Relaxed structures from a DFT study of Cd on Zn's site at the threading mixed (a+c) dislocation in ZnO (P63mc)

They can include metastable forms and reference structures, such as a clean host or a free molecule. Learned potentials proposed many of the starting structures, and made any amorphous part.

The defect in the dipole's cell (CdO336Zn335, charge -2), relaxed in r2SCAN:
672
Lattice="19.4025 -19.5811 2.2742 19.1206 19.5811 -3.3933 0 0 10.4225" pbc="T T T"
O 21.902 9.304 -1.96
O 17.117 12.102 -2.012
O 23.562 12.13 -1.985
O 15.654 14.985 -1.958
O 20.356 12.107 -1.926
Zn 28.368 7.487 -1.764
O 18.917 14.917 -1.822
O 22.146 14.929 -1.814
Zn 13.826 10.268 -1.659
Zn 26.737 10.25 -1.606
O 17.664 17.729 -1.608
O 20.877 17.719 -1.603
Zn 15.477 13.069 -1.465
Zn 26.884 4.751 -1.365
Zn 25.157 7.49 -1.423
Zn 17.026 10.209 -1.427
Zn 23.518 10.263 -1.384
Zn 25.189 13.059 -1.397
Zn 18.691 7.417 -1.312
Zn 21.948 7.46 -1.279
Zn 20.28 10.23 -1.328
Zn 18.721 13.018 -1.299
Zn 21.965 13.043 -1.279
Zn 17.281 15.826 -1.178
Zn 20.508 4.667 -1.105
Zn 23.727 4.692 -1.145
Zn 20.529 15.828 -1.122
Zn 35.754 0.901 -0.978
Zn 32.563 1.292 -0.953
Zn 28.874 2.115 -1.04
Zn 25.724 1.943 -0.908
Zn 19.276 18.622 -0.89
Zn 30.635 -0.458 -0.771
Zn 19.347 1.904 -0.823
Zn 22.541 1.908 -0.833
O 32.907 4.762 -0.668
Zn 21.31 -0.886 -0.488
Zn 24.493 -0.875 -0.519
Zn 27.626 -0.772 -0.529
O 8.453 1.941 -0.517
O 11.65 1.887 -0.537
Zn 34.601 3.758 -0.436
O 7.22 4.708 -0.288
Zn 26.535 -3.659 -0.175
Zn 13.011 0.564 -0.223
O 31.865 -4.485 -0.127
O 10.549 4.626 -0.129
O 9.03 7.48 -0.085
Cd 29.923 -3.431 -0.031
Zn 3.653 0.916 0.032
Zn 6.85 0.932 0.013
Zn 10.029 0.877 -0.003
O 29.876 4.763 0.024
Zn 28.37 -6.43 0.146
O 10.697 10.321 0.054
Zn 17.029 -3.745 0.155
Zn 5.589 3.735 0.246
O 12.307 7.386 0.166
O 28.272 7.53 0.202
Zn 8.835 3.716 0.305
O 13.954 4.403 0.347
O 13.876 10.296 0.337
Zn 31.572 3.953 0.41
Zn 7.367 6.544 0.435
O 26.669 10.294 0.363
Zn 31.651 -6.365 0.484
Zn 12.126 3.576 0.51
O 15.474 7.357 0.482
O 25.121 7.488 0.546
O 15.52 13.111 0.526
O 26.854 4.71 0.602
Zn 10.597 6.471 0.6
Zn 29.944 6.621 0.621
O 17.062 10.23 0.562
O 23.487 10.286 0.589
O 25.13 13.114 0.577
Zn 15.582 -6.577 0.697
O 12.356 -4.727 0.653
O 33.844 -1.735 0.674
O 18.72 7.405 0.674
O 21.949 7.448 0.697
O 20.285 10.245 0.652
O 18.731 13.057 0.684
O 21.941 13.083 0.699
O 10.752 -7.492 0.813
O 17.247 4.545 0.773
O 23.74 4.649 0.83
Zn 12.234 9.281 0.794
Zn 28.339 9.379 0.823
O 17.288 15.887 0.811
Zn 33.397 -3.666 0.899
O 28.963 1.961 0.936
O 20.529 4.622 0.88
Zn 13.826 6.325 0.933
O 20.506 15.885 0.86
Zn 14.011 -9.358 0.952
O 35.76 0.999 1.007
O 32.566 1.332 1.02
Zn 13.817 12.187 0.966
Zn 14.055 -3.904 1.058
O 22.578 1.848 1.15
O 25.784 1.857 1.075
Zn 26.777 6.599 1.086
Zn 15.407 9.259 1.072
Zn 25.126 9.354 1.134
O 19.243 18.689 1.089
O 7.598 -7.469 1.195
Zn 12.432 -6.59 1.233
O 9.301 -4.693 1.22
O 30.613 -0.626 1.181
O 16.163 1.711 1.179
O 19.372 1.828 1.163
Zn 28.493 3.84 1.16
Zn 17.077 12.1 1.209
Zn 17.076 6.467 1.252
Zn 23.579 6.542 1.324
Zn 18.659 9.295 1.251
Zn 21.91 9.327 1.276
Zn 20.341 12.103 1.305
Zn 23.569 12.131 1.254
Zn 15.591 14.944 1.256
Zn 10.825 -9.346 1.411
O 27.716 -0.926 1.445
Zn 35.499 -0.927 1.406
Zn 15.578 3.621 1.353
Zn 20.344 6.524 1.374
Zn 18.887 14.886 1.405
Zn 22.126 14.907 1.42
O 6.205 -4.637 1.477
O 11.323 -1.954 1.519
O 14.912 -1.398 1.55
O 21.338 -0.962 1.496
O 24.542 -0.951 1.461
Zn 25.365 3.745 1.475
O 34.528 3.873 1.52
O 18.116 -1.026 1.559
Zn 32.495 -0.662 1.571
Zn 18.896 3.724 1.553
Zn 22.156 3.738 1.579
Zn 17.643 17.666 1.619
Zn 20.852 17.679 1.627
Zn 9.258 -6.579 1.714
O 8.163 -1.827 1.661
O 12.966 0.583 1.733
Zn 10.952 -3.845 1.773
O 23.354 -3.748 1.784
O 26.629 -3.746 1.824
O 4.964 -1.833 1.755
Zn 27.447 1.009 1.781
Zn 30.693 1.488 1.774
Zn 34.226 1.955 1.811
O 20.134 -3.761 1.866
Zn 17.819 0.903 1.925
Zn 20.991 0.946 1.897
Zn 24.205 0.956 1.858
O 20.139 -14.889 2.044
O 23.357 -14.882 1.962
O 21.906 -6.545 2.037
O 25.149 -6.533 2.003
O 3.675 0.961 2.014
O 6.877 0.982 1.992
O 10.046 0.95 1.97
O 21.902 -12.114 2.121
O 25.148 -12.095 2.086
O 23.571 -9.324 2.105
O 26.834 -9.3 2.143
O 28.424 -6.473 2.138
O 16.967 -3.887 2.116
Zn 7.827 -3.716 2.096
Zn 14.851 0.624 2.1
O 20.343 -9.342 2.219
O 18.695 -6.595 2.237
Zn 4.634 -3.721 2.236
O 29.992 -3.658 2.18
Zn 22.959 -1.848 2.21
Zn 26.158 -1.842 2.194
Zn 29.389 -1.723 2.223
O 5.611 3.781 2.231
Zn 19.849 -18.695 2.348
O 16.985 -14.829 2.253
O 18.694 -12.093 2.299
Zn 19.762 -1.859 2.275
Zn 13.039 -1.447 2.339
Zn 9.822 -0.972 2.347
O 31.384 3.673 2.264
O 8.876 3.781 2.295
Zn 16.581 -1.976 2.375
Zn 6.585 -0.92 2.432
O 7.387 6.581 2.418
O 17.116 -9.335 2.498
O 31.699 -6.344 2.487
Zn 21.77 -4.643 2.529
Zn 24.992 -4.625 2.493
Zn 3.363 -0.935 2.481
O 12.206 3.674 2.514
Zn 21.769 -15.879 2.552
O 15.485 -12.082 2.637
Zn 28.288 -4.553 2.637
Zn 33.053 4.641 2.582
O 10.637 6.506 2.588
O 29.86 6.53 2.589
Zn 18.586 -15.902 2.675
Zn 23.539 -13.055 2.684
Zn 25.205 -10.232 2.736
Zn 23.544 -7.438 2.679
Zn 26.782 -7.402 2.709
O 15.492 -6.552 2.662
Zn 18.634 -4.695 2.715
Zn 11.73 1.743 2.681
Zn 2.075 1.855 2.739
Zn 5.282 1.885 2.708
Zn 8.491 1.876 2.715
Zn 20.327 -13.077 2.785
Zn 21.986 -10.264 2.781
Zn 28.444 -10.223 2.835
Zn 20.356 -7.47 2.803
O 12.277 9.284 2.79
O 28.268 9.321 2.789
O 13.922 -9.311 2.918
Zn 30.038 -7.351 2.911
O 13.853 -3.671 2.917
O 33.437 -3.575 2.903
Zn 7.239 4.68 2.937
O 13.88 6.324 2.937
Zn 17.156 -13.042 3.039
Zn 18.786 -10.256 2.976
O 13.867 12.191 2.967
O 12.314 -12.054 3.115
Zn 17.17 -7.472 3.102
Zn 31.628 -4.421 3.082
O 28.36 3.704 3.127
Zn 10.535 4.585 3.081
O 26.703 6.525 3.055
Zn 9.009 7.477 3.133
O 15.447 9.245 3.067
O 25.086 9.319 3.104
O 12.337 -6.508 3.202
Zn 15.509 -4.664 3.21
O 17.112 6.429 3.242
O 18.679 9.279 3.235
O 17.106 12.111 3.201
O 23.56 12.129 3.227
Zn 15.596 -10.251 3.326
Zn 30.054 4.696 3.264
O 23.54 6.488 3.298
O 21.901 9.303 3.252
Zn 10.657 10.33 3.271
O 20.352 12.108 3.285
O 15.613 15.001 3.256
O 10.737 -9.282 3.378
O 35.469 -0.856 3.383
O 15.644 3.541 3.36
O 25.288 3.663 3.448
O 20.342 6.48 3.354
Zn 12.244 7.378 3.374
Zn 28.369 7.482 3.447
O 18.902 14.921 3.391
O 22.14 14.93 3.398
Zn 13.991 -13.002 3.479
O 32.424 -0.598 3.535
O 18.905 3.657 3.542
Zn 13.842 4.404 3.529
Zn 13.821 10.285 3.549
Zn 14.009 -7.47 3.568
O 22.122 3.666 3.56
Zn 26.737 10.248 3.605
O 17.657 17.73 3.604
O 20.874 17.719 3.609
O 9.17 -6.505 3.682
O 10.81 -3.709 3.737
O 30.607 1.341 3.738
Zn 15.413 7.352 3.694
Zn 12.412 -10.22 3.778
O 24.134 0.871 3.839
O 27.35 0.922 3.765
O 34.227 2.085 3.784
Zn 26.889 4.743 3.844
Zn 25.159 7.486 3.788
Zn 17.024 10.214 3.785
Zn 23.518 10.262 3.827
Zn 15.467 13.08 3.751
Zn 25.189 13.058 3.814
Zn 12.519 -4.676 3.903
Zn 33.826 -1.854 3.885
O 17.779 0.829 3.901
O 20.944 0.867 3.876
Zn 18.691 7.419 3.899
Zn 21.95 7.458 3.932
Zn 20.28 10.231 3.884
Zn 18.717 13.02 3.913
Zn 21.963 13.042 3.933
Zn 17.207 4.601 3.983
Zn 17.259 15.828 4.031
Zn 10.847 -7.452 4.059
O 7.738 -3.637 4.068
O 14.774 0.57 4.059
Zn 20.511 4.666 4.106
Zn 23.733 4.685 4.065
Zn 20.521 15.827 4.088
O 4.58 -3.658 4.213
O 22.908 -1.921 4.188
O 26.106 -1.914 4.171
O 29.294 -1.852 4.202
Zn 35.748 0.902 4.235
Zn 32.54 1.282 4.246
Zn 28.884 2.096 4.178
O 19.862 -18.636 4.33
O 19.71 -1.936 4.252
O 12.955 -1.319 4.301
O 9.732 -0.882 4.333
Zn 25.739 1.924 4.299
Zn 19.272 18.621 4.321
Zn 7.638 -7.458 4.441
O 16.584 -2.104 4.351
O 6.515 -0.846 4.413
Zn 16.148 1.853 4.389
Zn 19.35 1.903 4.388
Zn 22.548 1.904 4.378
O 21.777 -15.831 4.531
Zn 9.333 -4.722 4.468
O 21.707 -4.691 4.503
O 24.955 -4.667 4.476
O 3.314 -0.871 4.461
Zn 30.662 -0.529 4.465
O 32.911 4.769 4.537
O 28.283 -4.593 4.64
O 18.572 -15.835 4.651
O 23.539 -13.02 4.662
O 25.206 -10.215 4.717
O 23.517 -7.449 4.656
O 26.791 -7.412 4.696
O 18.535 -4.758 4.681
Zn 6.2 -4.658 4.718
Zn 21.318 -0.889 4.723
Zn 24.513 -0.885 4.693
Zn 27.665 -0.819 4.664
O 2.029 1.912 4.716
O 5.239 1.94 4.687
O 8.453 1.941 4.695
O 11.651 1.886 4.674
O 20.306 -13.038 4.759
O 21.959 -10.247 4.755
O 28.472 -10.208 4.825
O 20.293 -7.485 4.772
Zn 11.247 -2.075 4.761
Zn 14.886 -1.305 4.782
Zn 18.103 -0.912 4.782
Zn 34.595 3.751 4.772
O 18.731 -10.248 4.945
O 30.09 -7.358 4.914
Zn 8.128 -1.877 4.891
O 7.22 4.708 4.924
O 17.103 -13.002 5.004
Zn 23.333 -3.683 5.007
Zn 26.571 -3.657 5.036
Zn 4.936 -1.87 4.986
Zn 13.012 0.564 4.988
Zn 18.282 -17.737 5.096
O 17.075 -7.509 5.069
O 31.706 -4.403 5.111
Zn 20.137 -3.678 5.098
O 10.549 4.626 5.082
O 9.029 7.48 5.126
Zn 23.397 -14.912 5.196
Zn 25.138 -6.48 5.236
O 15.347 -4.771 5.165
Zn 29.876 -3.558 5.246
Zn 3.652 0.917 5.244
Zn 6.85 0.932 5.224
Zn 10.03 0.878 5.208
O 29.879 4.773 5.227
Zn 20.202 -14.93 5.283
Zn 25.159 -12.095 5.316
O 15.514 -10.27 5.292
Zn 23.584 -9.295 5.339
Zn 21.917 -6.491 5.274
O 10.697 10.321 5.268
O 13.895 -13.045 5.443
Zn 21.941 -12.117 5.359
Zn 26.82 -9.274 5.367
Zn 28.386 -6.44 5.358
Zn 17.031 -3.746 5.366
O 12.307 7.387 5.377
O 28.271 7.535 5.412
Zn 17.076 -14.896 5.5
Zn 18.764 -12.112 5.543
Zn 20.384 -9.318 5.461
O 13.901 -7.52 5.532
Zn 18.737 -6.538 5.481
Zn 5.588 3.735 5.458
Zn 8.835 3.716 5.516
O 13.874 10.302 5.544
Zn 31.578 3.973 5.622
O 13.954 4.404 5.558
Zn 7.367 6.544 5.646
O 26.668 10.296 5.573
O 12.324 -10.268 5.743
Zn 17.187 -9.344 5.742
Zn 31.628 -6.335 5.676
Zn 12.125 3.577 5.72
O 15.473 7.36 5.693
O 15.513 13.118 5.74
O 26.85 4.721 5.809
Zn 10.597 6.472 5.811
Zn 29.945 6.628 5.832
O 25.119 7.493 5.756
O 17.059 10.234 5.772
O 23.486 10.288 5.8
O 25.129 13.114 5.788
Zn 15.579 -12.133 5.881
Zn 15.582 -6.579 5.908
O 12.355 -4.729 5.864
O 33.831 -1.709 5.884
O 18.718 7.407 5.885
O 21.947 7.451 5.908
O 20.283 10.246 5.863
O 18.729 13.058 5.895
O 21.939 13.084 5.91
O 10.751 -7.494 6.024
O 17.245 4.547 5.984
O 23.736 4.655 6.039
Zn 12.235 9.281 6.004
Zn 28.339 9.383 6.034
O 17.281 15.889 6.018
Zn 33.346 -3.634 6.077
O 20.528 4.624 6.09
Zn 13.826 6.326 6.144
O 20.503 15.885 6.07
Zn 14.011 -9.359 6.163
O 35.764 1.001 6.219
O 32.576 1.377 6.218
O 28.961 1.988 6.15
Zn 13.812 12.19 6.178
Zn 14.055 -3.909 6.267
O 25.775 1.87 6.28
Zn 26.776 6.607 6.297
Zn 15.404 9.262 6.281
Zn 25.125 9.357 6.345
O 19.24 18.689 6.3
Zn 12.422 -12.115 6.361
O 7.597 -7.471 6.406
Zn 12.431 -6.592 6.445
O 9.3 -4.694 6.431
O 30.623 -0.518 6.411
O 16.162 1.712 6.39
O 19.371 1.829 6.373
O 22.576 1.851 6.36
Zn 28.492 3.862 6.367
Zn 17.072 12.105 6.42
Zn 17.075 6.469 6.463
Zn 23.578 6.546 6.534
Zn 18.657 9.298 6.462
Zn 21.909 9.329 6.487
Zn 20.338 12.105 6.516
Zn 23.568 12.133 6.466
Zn 15.576 14.956 6.464
Zn 10.825 -9.348 6.622
O 27.674 -0.889 6.624
Zn 35.495 -0.924 6.62
Zn 15.577 3.622 6.564
Zn 20.343 6.526 6.585
Zn 18.881 14.889 6.613
Zn 22.124 14.908 6.63
O 6.203 -4.638 6.689
O 11.323 -1.955 6.73
O 21.334 -0.961 6.706
O 24.536 -0.947 6.673
Zn 25.363 3.755 6.683
O 34.531 3.886 6.729
O 14.913 -1.395 6.761
O 18.115 -1.025 6.77
Zn 32.502 -0.618 6.789
Zn 18.894 3.725 6.763
Zn 22.155 3.74 6.789
Zn 17.638 17.666 6.829
Zn 20.849 17.679 6.837
Zn 9.257 -6.58 6.925
O 8.162 -1.828 6.872
O 12.966 0.583 6.944
Zn 10.952 -3.845 6.985
O 23.348 -3.748 6.991
O 26.605 -3.728 7.023
O 4.962 -1.834 6.966
Zn 27.441 1.032 6.985
Zn 30.7 1.532 6.996
Zn 34.236 1.968 7.019
O 18.233 -17.668 7.072
O 20.133 -3.76 7.076
Zn 17.819 0.904 7.136
Zn 20.99 0.947 7.107
Zn 24.204 0.961 7.066
O 23.357 -14.881 7.173
O 21.907 -6.546 7.249
O 25.152 -6.531 7.217
O 10.046 0.949 7.181
O 3.675 0.96 7.225
O 6.877 0.981 7.204
O 20.138 -14.89 7.255
O 21.901 -12.113 7.332
O 25.148 -12.095 7.297
O 23.571 -9.323 7.315
O 28.426 -6.484 7.342
O 16.967 -3.886 7.327
Zn 7.826 -3.717 7.307
O 29.962 -3.632 7.276
Zn 29.37 -1.689 7.297
Zn 14.851 0.625 7.312
O 20.343 -9.342 7.431
O 26.833 -9.298 7.352
O 18.696 -6.594 7.448
Zn 4.631 -3.722 7.447
Zn 22.955 -1.849 7.418
Zn 26.156 -1.826 7.417
O 5.611 3.78 7.442
O 16.981 -14.832 7.464
O 18.694 -12.094 7.51
Zn 19.761 -1.859 7.485
Zn 13.039 -1.448 7.549
O 31.382 3.696 7.472
O 8.876 3.779 7.506
Zn 19.848 -18.694 7.559
Zn 16.581 -1.975 7.586
Zn 9.822 -0.973 7.558
Zn 6.584 -0.921 7.644
O 7.387 6.58 7.629
O 17.117 -9.334 7.709
O 31.69 -6.342 7.681
Zn 21.768 -4.644 7.74
Zn 24.984 -4.622 7.705
Zn 3.361 -0.936 7.692
O 12.205 3.673 7.725
Zn 21.769 -15.878 7.762
O 15.487 -12.08 7.848
Zn 28.266 -4.549 7.792
Zn 33.058 4.646 7.799
O 10.637 6.504 7.799
O 29.859 6.538 7.799
Zn 18.584 -15.903 7.886
Zn 23.539 -13.055 7.894
Zn 25.206 -10.231 7.947
Zn 23.545 -7.438 7.89
Zn 26.785 -7.401 7.928
O 15.493 -6.55 7.873
Zn 18.633 -4.694 7.926
Zn 11.73 1.743 7.892
Zn 2.076 1.854 7.95
Zn 5.282 1.884 7.919
Zn 8.491 1.875 7.926
Zn 20.327 -13.077 7.996
Zn 21.987 -10.263 7.992
Zn 28.442 -10.222 8.045
Zn 20.356 -7.47 8.015
O 12.275 9.282 8.001
O 28.268 9.324 8
O 13.923 -9.309 8.129
Zn 30.033 -7.352 8.131
O 13.853 -3.67 8.125
O 33.431 -3.557 8.081
Zn 7.239 4.678 8.149
O 13.879 6.322 8.148
Zn 17.155 -13.044 8.249
Zn 18.785 -10.257 8.187
O 13.885 12.165 8.177
O 12.316 -12.05 8.326
Zn 17.17 -7.472 8.314
Zn 31.647 -4.433 8.25
O 28.358 3.724 8.335
Zn 10.535 4.584 8.293
O 26.701 6.533 8.266
Zn 9.009 7.476 8.345
O 15.453 9.236 8.277
O 25.085 9.322 8.315
O 12.338 -6.507 8.413
Zn 15.509 -4.663 8.421
O 18.681 9.276 8.445
Zn 15.597 -10.25 8.537
Zn 30.053 4.707 8.481
O 17.113 6.426 8.452
O 23.538 6.492 8.509
Zn 10.656 10.331 8.479
O 10.738 -9.28 8.589
O 35.463 -0.856 8.597
O 15.643 3.541 8.571
O 20.342 6.481 8.565
Zn 12.243 7.376 8.585
Zn 13.994 -12.998 8.691
O 25.282 3.676 8.657
Zn 13.841 4.403 8.74
Zn 14.009 -7.469 8.779
O 32.42 -0.581 8.754
O 18.904 3.657 8.753
O 22.119 3.669 8.771
O 9.17 -6.505 8.893
O 10.81 -3.709 8.948
Zn 15.413 7.347 8.906
Zn 12.413 -10.217 8.989
O 24.127 0.879 9.049
O 27.333 0.959 8.972
O 30.632 1.418 8.975
O 34.239 2.093 8.995
Zn 12.52 -4.675 9.114
Zn 33.812 -1.851 9.098
O 17.776 0.829 9.112
O 20.94 0.869 9.086
O 29.223 -1.677 9.244
Zn 17.206 4.6 9.194
Zn 10.847 -7.45 9.271
O 7.738 -3.637 9.279
O 14.772 0.57 9.271
O 4.579 -3.658 9.424
O 22.897 -1.919 9.397
O 26.09 -1.901 9.397
O 19.863 -18.637 9.541
O 19.705 -1.935 9.463
O 12.954 -1.319 9.511
O 9.731 -0.882 9.544
O 16.582 -2.104 9.562
O 6.514 -0.847 9.624
Zn 16.146 1.854 9.601
O 21.777 -15.832 9.742
Zn 7.637 -7.457 9.652
Zn 9.333 -4.721 9.679
O 21.696 -4.692 9.714
O 24.923 -4.669 9.687
O 3.313 -0.872 9.672
O 28.17 -4.636 9.772
O 18.574 -15.834 9.861
O 23.538 -13.022 9.872
O 25.203 -10.221 9.927
O 23.511 -7.453 9.867
O 26.781 -7.426 9.913
O 18.531 -4.758 9.892
Zn 6.199 -4.657 9.929
O 2.03 1.912 9.928
O 5.239 1.94 9.898
O 20.306 -13.038 9.97
O 21.958 -10.249 9.966
O 28.471 -10.21 10.035
O 20.29 -7.486 9.983
Zn 11.246 -2.075 9.972
Zn 14.885 -1.305 9.993
Zn 18.099 -0.911 9.993
O 30.086 -7.35 10.134
Zn 8.127 -1.877 10.103
O 17.105 -12.998 10.214
O 18.731 -10.247 10.156
Zn 23.314 -3.679 10.222
Zn 4.934 -1.87 10.197
Zn 18.286 -17.736 10.307
O 17.073 -7.508 10.28
Zn 20.13 -3.677 10.31
Zn 23.397 -14.914 10.407
Zn 25.134 -6.481 10.443
O 15.345 -4.77 10.376
Zn 20.203 -14.929 10.494
Zn 25.158 -12.098 10.527
O 15.514 -10.269 10.503
Zn 21.915 -6.491 10.484
Zn 21.941 -12.118 10.57
Zn 23.583 -9.297 10.55
Zn 26.817 -9.282 10.58
Zn 17.08 -14.891 10.71
O 13.897 -13.041 10.655
Zn 20.384 -9.318 10.673
O 13.9 -7.518 10.743
Zn 18.735 -6.538 10.693
Zn 18.766 -12.11 10.754
O 12.324 -10.265 10.954
Zn 17.187 -9.344 10.953
Zn 15.581 -12.132 11.093
Zn 12.423 -12.112 11.572
O 18.237 -17.667 12.283
